Formula, System, Theory, Remark, log10 of the reaction rate per free site (s⁻¹) from the gas phase at 1 Torr and 100 °C, log10 of the reaction rate per free site (s⁻¹) from the gas phase at 1 Torr and 200 °C, log10 of the reaction rate per free site (s⁻¹) from the gas phase at 1 Torr and 300 °C, log10 of the reaction rate per free site (s⁻¹) from the gas phase at 1 Torr and 400 °C, log10(k/s⁻¹) from the adsorbed state at 100 °C, log10(k/s⁻¹) from the adsorbed state at 200 °C
low-cristobalite SiO2(101) carrying 4.9 single (Q³) SiOH groups per 100 Å², "reaction O-SiHMe2* + NH3 → O-SiMe2(NH2)* + H2 (co-reactant's ligand exchange; following O-H* + SiH2Me2 → O-SiHMe2* + H2; the grafted Si is bonded to one O of the surface), lateral cell size 1.63 nm²", transition-state theory on r²SCAN+rVV10, this method missed its lab check on barriers, -7.8, -6.1, -4.9, -4.1, -7.1, -3.4